| compound | space group | system | method | remark | result |
|---|---|---|---|---|---|
| orthorhombic Co1 Si1 Zr1 | Pnma, #62 | (100) plane strained biaxially by +1.5% | PET-OMAD-S (machine-learned potential) | - | ΔE vs. the undeformed cell 5.957 meV/atom; average in-plane stress (tensile positive) 4.308 GPa |
| Ti3Fe2Pd | P4/mmm | - | MACE-MPA-0 (machine-learned potential) | - | softest optical mode frequency at q = 0 (negative if unstable) 76.48 cm⁻¹ |
| triclinic C10H11NTe | P-1, #2 | at p = 1 GPa | rVV10 | - | calculated min. direct gap 2.622 eV |
| CuTlSeS | P-4 | - | PET-MAD-S 1.6 (machine-learned potential) | without LO-TO splitting | highest phonon wavenumber at q = 0 (without LO–TO splitting) 289 cm⁻¹ |